DFT results

Ca2MnSe3 in Cmcm, spins alternating (001) planes | HSE06 | total magnetic moment per atom: 0.00 μB per atom
Fe6CoMn2Ni3 in P4mm, on the lattice of Fe6CoPt2Ni3 | PBEsol (remark: doubtful) | total magnetic moment per atom: 1.60 μB per atom
FeIr$_{3}$ in #221, keeping the UIr$_{3}$ lattice | HISS | total magnetic moment per atom: 1.28 μB per atom
C$_{14}$H$_{24}$N$_{2}$NiO$_{15}$P$_{4}$ in #15 | PBEsol+SOC | total magnetic moment per atom: 0.03 μB per atom